DFT results

HSE06+D3 gives a freestanding sheet of ordered SnTe0.25S1.75 (P3m1) (1 monolayer) (remark: doubtful) a CBM depth below vacuum of 5.14 eV.